Computed values

According to DD-PBE0 on HSE06 geometries, the complex formed by a Fe atom occupying a Ga lattice site and a Ca atom occupying a Ga lattice site in wurtzite gallium mononitride (charge 0, spin 2, about Cs symmetry, nucleus: Ca with 4 N at 2.21 to 2.28 Å, part of the defect, 3.15 Å from the atom with the most spin) (remark: the isotropic part lacks core polarization) has an a_iso for calcium-43 of -0.47 MHz and an anisotropic ⁴³Ca hyperfine constant b (A∥ = a + 2b) of 0.29 MHz.